Calculated properties

Sr2CrN3 (space group Cmcm); DFT (r2SCAN); formation energy per atom -0.99 eV/atom
MgNiO2 (space group P4/mmm); r²SCAN+U; occupation n_3d per Ni atom 8.2; occupied Ni 3d band centre relative to the VBM -2.50 eV; occupation n_2p per O atom 5.4; occupied O 2p band centre relative to the VBM -2.73 eV
MgPdPtCu (space group Pmmm); DFT (r2SCAN); Im ε_inter at ħω = 3 eV 10; Im ε_inter at ħω = 5 eV 5.8
ordered RbCd1.5Zn0.5F6 (space group R-3m); DFT (r2SCAN); plasma frequency ωp 1.44 eV; rms band velocity at the Fermi level 2.49 ×10⁵ m/s; electrical resistivity times electron MFP 63.4 ×10⁻¹⁶ Ω m²; ħω_p,min 1.44 eV; Drude plasma energy (maximum over directions) 1.45 eV; resistivity–mean free path product along the best axis 60.8 ×10⁻¹⁶ Ω m²
Cu5Ga4 (space group P-1); DFT (r2SCAN); volume-specific absorption cross-section σ_abs/V of a small sphere in H₂O (400–700 nm) 14 μm²/μm³; volume-specific absorption cross-section σ_abs/V of a small sphere in H₂O (700–1350 nm) 2.1 μm²/μm³
Ag2BeSiS4 (space group I-4); r²SCAN shifted to the HSE06 gap; threshold energy for direct absorption of 1 per micrometer 3.72 eV; calculated absorption onset energy minus bandgap 0.33 eV; threshold energy for direct absorption of 10 per micrometer 4.28 eV; direct optical absorption coefficient α at λ = 589 nm 0.00 per μm; ideal solar cell efficiency for a 0.5 μm thick absorber with direct absorption only 0.6 %
Tl2LaInCl6 (space group P2_1/c); r²SCAN+rVV10; average Bader volume of Tl 31.5 Å³; average Bader volume of La 20.6 Å³; average Bader volume of In 30.1 Å³; average Bader volume of Cl 33.8 Å³
Rb2Li2SrF7 (space group C2/m); DFT (r2SCAN); electron DOS mass mde 14 m_0; conduction band effective density of states Nc at 300 K 1.4e+21 cm^-3; effective mass of a hole (m*h) 5.4 m_0; mdh* 10 m_0; NV (300 K) 8.5e+20 cm^-3; energy offset ΔE to the next same-spin valence band 0.00 eV
Ca5AuSi2 (space group I4/mcm); DFT (r2SCAN); real part ε1 of the complex permittivity for 633 nm light 3.1; absorptive part ε2 of the complex permittivity for 633 nm light 12
Y3Ir2PtIn3 (space group P-62m); DFT (r2SCAN); real part ε1 of the complex permittivity for 633 nm light -0.10; absorptive part ε2 of the complex permittivity for 633 nm light 11
SbTeAt (space group P3m1); r²SCAN shifted to the HSE06 gap + spin-orbit coupling; calculated absorption onset energy minus bandgap 0.03 eV; threshold energy for direct absorption of 10 per micrometer 1.00 eV; direct optical absorption coefficient α at λ = 589 nm 52 per μm; ideal solar cell efficiency for a 0.5 μm thick absorber with direct absorption only 8.7 %
La6PuO12 (space group R-3); DFT (r2SCAN); magnitude of the spin contribution to the plutonium magnetic moment in the presence of SOC 1.90 Bohr magnetons; total spin mag. moment incl. SO coupling 1.87 μB per formula unit
Hf3Mn4P4 (space group Immm); DFT (r2SCAN); DOS at the Fermi level (SOC included) 0.55 per eV per atom; E_coh (SOC) 4.96 eV/atom
V3Mn4Co (space group P4/mmm); DFT (r2SCAN); average Bader volume of V 11.3 Å³; average Bader volume of Mn 13.7 Å³; average Bader volume of Co 13.2 Å³
Ba2CuPuO6 (space group I4/m); r²SCAN shifted to the HSE06 gap; RI (long-wavelength limit) 2.25; electronic contribution to the dielectric constant 5.07; refractive index at 589 nm 2.36; double refraction at long wavelengths 0.108; birefringence value (Δn) at λ = 589 nm 0.170; Abbe value 14
Zr4InGe (space group P4/mcc); DFT (r2SCAN); shear modulus 67.6 GPa; Young's modulus 169 GPa; Poisson coefficient 0.25; crystal density 7.12 g cm⁻³; bulk modulus 111 GPa; universal anisotropy 0.30
EuCoTeO6 (space group P-31c), 151Eu Mössbauer spectroscopy; DFT (r2SCAN); δIS (Eu, rel. to EuF3) -0.2 mm/s
CsLiMnS2 (space group I-4m2); DFT (r2SCAN); electron band mass 1.90 m_0
C12H14Cl4N4O2Pt (space group P-1); r²SCAN+rVV10; splitting of the top two valence bands 0.03 eV
MgPdPtZn (space group I-4m2); DFT (r2SCAN); L* value 82; CIE a* 1; CIELAB b* (+ yellow, − blue) 6; chroma C* 6
TiRh3Ga2 (space group P4/mmm); DFT (r2SCAN); R(450 nm) 47 %; R(550 nm) 51 %; R(633 nm) 52 %; R(650 nm) 53 %
EuMoH5 (space group P2_1/m); hybrid DFT (HSE06); calculated VBM–CBM gap 0.53 eV
CoPt2Se6 (space group C2/m); r²SCAN+rVV10; Vzz(Co) 2.78 ×10²¹ V/m²; EFG asymmetry (Co) 0.57; Co quadrupolar coupling magnitude 28.3 MHz; highest nuclear quadrupole resonance frequency of cobalt 5.85 MHz
ordered CuIn0.5Al0.5Se1.5S0.5 (space group P1); DFT (r2SCAN); splitting of the top two valence bands 0.01 eV